When tantalum replacing niobium in sulvanite NbCu₃S₄ (1 out of 4) is calculated with MACE-MPA-0 (machine-learned potential), the substitution energy is -0.15 eV.